First-principles data

bare TiN(100), surface Ti atom (bonded to 5 N, and to N of the adsorbate; 0.1 Å below the adsorbate-free surface's top heavy atom) beside intact adsorbed Zr(NMe2)4, coverage 0.86 per nm² / RPBE ΔSCF on r2SCAN+rVV10 geometries (remark: its lab check passed, but had no case like this) / E_B(Ti 2p3/2) − E_B(substrate Ti 2p3/2) -0.10 eV
clean (001)-oriented C54 TiSi₂ surface, surface Ti atom (bonded to H and 8 Si; level with the adsorbate-free surface's top heavy atom) beside intact adsorbed SiH2Cl2, adsorbate coverage of 0.64 per nm² / PBEsol ΔSCF on r2SCAN+rVV10 geometries (remark: its lab check passed, but had no case like this; the thin slab distorts; the surface is metastable, as it has a lower form; at best metastable, as a reacted form is lower) / E_B(Ti 2p3/2) − E_B(substrate Ti 2p3/2) 0.51 eV